We ran r²SCAN on RhSbS (No. 198) and found that its computed band gap is 1.10 eV.
When a (100)-oriented Y$_4$BiTe$_3$ surface (No. 139) (film thickness 15.3 Å) is calculated with HSE12s, the computed band gap is 0.00 eV.